Simulation summary

1. MgSb2O6 (space group P42/mnm), N substituting for O (site 1 of 2), 1 in 24: DFT (PBEsol) net spin magnetisation per cell 1 μB, maximum site-projected spin moment 0.643 μB
2. Ge₂Si₃ (space group C2/m, no. 12), neutral germanium vacancy (next to 1 Ge and 3 Si), simulation box of 30 atoms: mBJ net spin magnetisation per cell 0.057 μB, maximum site-projected spin moment 0.010 μB
3. F₂I₂KY (space group R3m, no. 160), selenium substituting for iodine (6-fold site), substitution level 1/8: r2SCAN+rVV10 (remark: doubtful: the moment doesn't fit the electron count, so bands are partly filled on this k-mesh) net spin magnetisation per cell 0.778 μB, maximum site-projected spin moment 0.175 μB
4. TiS2, V substituting for Ti in a sheet, 1 in 12: DFT (PBE) (remark: doubtful: the moment doesn't fit the electron count, so bands are partly filled on this k-mesh) net spin magnetisation per cell 1.26 μB, maximum site-projected spin moment 0.984 μB
5. MoSe₃TeW (space group P3m1, no. 156), tantalum substituting for tungsten, substitution level 1/4: DFT (PBEsol) (remark: doubtful) net spin magnetisation per cell 0.458 μB, maximum site-projected spin moment 0.062 μB
6. alpha-NaFeO2-type SrHfN2 (space group R-3m), neutral Hf vacancy, 28-atom cell: RPBE (remark: doubtful: the moment doesn't fit the electron count, so bands are partly filled on this k-mesh) net spin magnetisation per cell 3.309 μB, maximum site-projected spin moment 0.357 μB
7. LuYAl2O6 (space group Imm2), Zr substituting for Lu, 1 in 4: DFT (PBE) net spin magnetisation per cell 1 μB
8. Be₃Cd₃S₅Se (space group P3m1, no. 156), neutral cadmium vacancy (site 2 of 3), simulation box of 36 atoms: DFT (r2SCAN) (remark: doubtful: the moment doesn't fit the electron count, so bands are partly filled on this k-mesh) net spin magnetisation per cell 0.956 μB, maximum site-projected spin moment 0.232 μB
9. Al4BAs5 (space group R3m), neutral As-on-Al antisite (site 2 of 4), 40-atom cell: DFT-LDA (remark: doubtful) net spin magnetisation per cell 0.316 μB, maximum site-projected spin moment 0.036 μB
10. scheelite-type calcium selenate, fluorine substituting for oxygen, substitution level 1/16: DFT (PBE) net spin magnetisation per cell 1 μB, maximum site-projected spin moment 0.220 μB
11. HfLa₂O₈W (space group Pc, no. 7), neutral lanthanum vacancy (site 2 of 2), simulation box of 24 atoms: DFT (r2SCAN) net spin magnetisation per cell 3 μB, maximum site-projected spin moment 0.407 μB
12. aluminum(III) oxide (space group R-3, no. 148), neutral aluminum vacancy (site 2 of 3), simulation box of 40 atoms: DFT (r2SCAN) net spin magnetisation per cell 3 μB, maximum site-projected spin moment 0.296 μB